Simulation summary

r²SCAN on HSE06 geometries predicts that a N-on-B antisite in h-BN (space group P63/mmc) (at the measured lattice, charge +1, spin 1/2, about D3h symmetry, nucleus: B with 3 N at 1.45 Å, 3.63 Å from the atom with the most spin, mean of 6 alike) has a quadrupole coupling eQVzz/h of ¹¹B of 3.74 MHz and a net spin on the atom (in its Voronoi cell) of 0.001 electrons.